## NaO2I (space group #15)
DFT (PBEsol) results
remark: doubtful
low-frequency dielectric constant: 8.6